Simulation summary

HSE06 on r²SCAN geometries predicts that an H atom (neighbours Zn at 1.73 Å (which has 3 O), In at 2.11 Å (6 O), In at 2.24 Å (4 O); nearest O at 2.51 and 2.61 Å) at interstitial H (charge -1; as H on metal; nearest metals Zn at 1.7 Å, In at 2.1 Å, In at 2.2 Å, In at 3.0 Å and In at 3.0 Å) in In-Zn-O in the amorphous phase (In:Zn at. ratio 2:1) (remark: such values missed their lab check, which had only other elements; a learned potential made the glass; usually not the lowest form at this charge) has a ²H NMR quadrupolar coupling parameter C_Q of 0.029 MHz and an electric field gradient asymmetry parameter of 0.74.
HSE06 on r²SCAN geometries gives an H atom (of a hydroxyl; nearest O at 0.989 and 1.92 Å; its O has Ga at 2.08 Å (which has 5 O), In at 2.18 Å (5 O), In at 2.38 Å (6 O)) at interstitial H (charge +1; as a hydroxyl; nearest metals Ga at 2.4 Å, Zn at 2.5 Å, In at 2.6 Å, In at 2.8 Å and Zn at 3.4 Å) in a-In–Ga–Zn–O with cation ratio In:Ga:Zn = 1:4:1 (remark: such values missed their lab check, which had only other elements; a learned potential made the glass) a ²H NMR quadrupolar coupling parameter C_Q of 0.227 MHz and an electric field gradient asymmetry parameter of 0.04.
HSE06 on r²SCAN geometries gives an H atom (neighbours Zn at 1.68 Å (which has 3 O), In at 1.91 Å (5 O); nearest O at 2.59 and 2.82 Å) at an O vacancy holding one H (charge -1; as H on metal; the missing O was bonded to 2 In and 2 Zn; nearest metals Zn at 1.9 Å, In at 2.1 Å, Zn at 2.7 Å, In at 3.0 Å and Ga at 3.2 Å) in a-In–Ga–Zn–O with cation ratio In:Ga:Zn = 1:1:2 (remark: such values missed their lab check, which had only other elements; a learned potential made the glass; metals trap two of the electrons, and in HSE06 such forms are almost never as stable as charge +1) a ²H NMR quadrupolar coupling parameter C_Q of 0.059 MHz and an electric field gradient asymmetry parameter of 0.42.
r2SCAN gives an H atom (of a hydroxyl; nearest O at 0.968 and 2.68 Å; its O has Ga at 1.89 Å (which has 4 O), Ga at 1.94 Å (4 O)) at interstitial H (charge +1; as a hydroxyl; nearest metals Ga at 2.5 Å, Ga at 2.6 Å, Ga at 3.1 Å, Ga at 3.4 Å and Ga at 3.5 Å) in Ga-Zn-O in the amorphous phase (Ga:Zn at. ratio 5:1) (remark: such values missed their lab check, which had only other elements; a learned potential made the glass) a ²H NMR quadrupolar coupling parameter C_Q of 0.292 MHz and an electric field gradient asymmetry parameter of 0.09.
r2SCAN gives an H atom (of a hydroxyl; nearest O at 0.972 and 1.94 Å; its O has Zn at 2.06 Å (which has 5 O), Zn at 2.14 Å (6 O), In at 2.18 Å (6 O)) at interstitial H (charge +1; as a hydroxyl; nearest metals Zn at 2.5 Å, Zn at 2.5 Å, Zn at 2.5 Å, In at 2.7 Å and In at 2.8 Å) in In-Zn-O in the amorphous phase (In:Zn at. ratio 1:1) (remark: such values missed their lab check, which had only other elements; a learned potential made the glass; includes a lasting rearrangement of the glass) a ²H NMR quadrupolar coupling parameter C_Q of 0.269 MHz and an electric field gradient asymmetry parameter of 0.01.
r2SCAN gives an H atom (neighbours Ga at 1.66 Å (which has 4 O), Ga at 1.83 Å (4 O); nearest O at 2.38 and 2.40 Å) at an O vacancy holding one H (charge -1; as H on metal; the missing O was bonded to 2 Ga and 1 Zn; nearest metals Ga at 1.4 Å, Zn at 1.9 Å, Ga at 2.3 Å, Ga at 3.0 Å and Zn at 3.4 Å) in a-InGaZnO4 (remark: such values missed their lab check, which had only other elements; a learned potential made the glass; it may ionize in a larger cell; metals trap two of the electrons, and in HSE06 such forms are almost never as stable as charge +1) a ²H NMR quadrupolar coupling parameter C_Q of 0.050 MHz and an electric field gradient asymmetry parameter of 0.72.
LAK on r²SCAN geometries gives an H atom (neighbours In at 1.91 Å (which has 6 O), In at 2.06 Å (6 O); nearest O at 2.55 and 2.59 Å) at an O vacancy holding one H (charge +1; as H on metal; the missing O was bonded to 3 In and 1 Ga; nearest metals In at 2.3 Å, In at 2.4 Å, Ga at 2.4 Å, In at 2.5 Å and Ga at 2.8 Å) in a-In–Ga–Zn–O with cation ratio In:Ga:Zn = 2:3:1 (remark: such values missed their lab check, which had only other elements; a learned potential made the glass) a ²H NMR quadrupolar coupling parameter C_Q of 0.032 MHz and an electric field gradient asymmetry parameter of 0.63.
LAK on r²SCAN geometries predicts that an H atom (of a hydroxyl; nearest O at 0.976 and 1.87 Å; its O has Ga at 1.87 Å (which has 4 O), Zn at 2.03 Å (4 O)) at interstitial H (charge -1; as a hydroxyl; nearest metals Ga at 2.3 Å, Zn at 2.4 Å, Ga at 2.6 Å, Ga at 2.7 Å and Zn at 2.8 Å) in Ga-Zn-O in the amorphous phase (Ga:Zn at. ratio 1:2) (remark: such values missed their lab check, which had only other elements; a learned potential made the glass; it may ionize in a larger cell; metals trap two of the electrons, and in HSE06 such forms are almost never as stable as charge +1) has a ²H NMR quadrupolar coupling parameter C_Q of 0.257 MHz and an electric field gradient asymmetry parameter of 0.12.
r2SCAN gives an H atom (neighbours Ga at 1.72 Å (which has 4 O), Ga at 1.73 Å (3 O); nearest O at 2.73 and 2.81 Å) at an O vacancy holding one H (charge -1; as H on metal; the missing O was bonded to 2 Ga and 1 Zn; nearest metals Ga at 1.8 Å, Ga at 1.9 Å, Ga at 3.1 Å, Ga at 3.1 Å and Zn at 3.3 Å) in Ga-Zn-O in the amorphous phase (Ga:Zn at. ratio 2:1) (remark: such values missed their lab check, which had only other elements; a learned potential made the glass; metals trap two of the electrons) a ²H NMR quadrupolar coupling parameter C_Q of 0.072 MHz and an electric field gradient asymmetry parameter of 0.19.
HSE06 on r²SCAN geometries predicts that an H atom (neighbours Ga at 1.58 Å (which has 4 O), Ga at 1.93 Å (4 O); nearest O at 2.26 and 2.34 Å) at interstitial H (charge -1; as H on metal; nearest metals Ga at 1.6 Å, Ga at 1.9 Å, Ga at 2.6 Å, Ga at 2.9 Å and Ga at 3.0 Å) in In-Ga-O in the amorphous phase (In:Ga at. ratio 1:5) (remark: such values missed their lab check, which had only other elements; a learned potential made the glass; usually not the lowest form at this charge) has a ²H NMR quadrupolar coupling parameter C_Q of 0.069 MHz and an electric field gradient asymmetry parameter of 0.50.
LAK on r²SCAN geometries gives an H atom (neighbours Zn at 1.64 Å (which has 3 O), Zn at 1.70 Å (3 O); nearest O at 2.42 and 2.64 Å) at interstitial H (charge -1; as H on metal; nearest metals Zn at 1.6 Å, Zn at 1.7 Å, Zn at 2.9 Å, Zn at 3.1 Å and Zn at 3.2 Å) in a-In–Ga–Zn–O with cation ratio In:Ga:Zn = 1:3:6 (remark: such values missed their lab check, which had only other elements; a learned potential made the glass; usually not the lowest form at this charge; includes a lasting rearrangement of the glass; the sign means little, as η is near 1) a ²H NMR quadrupolar coupling parameter C_Q of 0.047 MHz and an electric field gradient asymmetry parameter of 0.95.
HSE06 on r²SCAN geometries gives an H atom (of a hydroxyl; nearest O at 1.031 and 1.44 Å; its O has Zn at 2.01 Å (which has 4 O), Zn at 2.13 Å (4 O), In at 2.28 Å (5 O)) at interstitial H (charge -1; as a hydroxyl; nearest metals Zn at 2.3 Å, In at 2.5 Å, Zn at 2.5 Å, In at 2.7 Å and In at 3.0 Å) in a-In–Ga–Zn–O with cation ratio In:Ga:Zn = 3:1:1 (remark: such values missed their lab check, which had only other elements; a learned potential made the glass; metals trap two of the electrons, and in HSE06 such forms are almost never as stable as charge +1) a ²H NMR quadrupolar coupling parameter C_Q of 0.133 MHz and an electric field gradient asymmetry parameter of 0.12.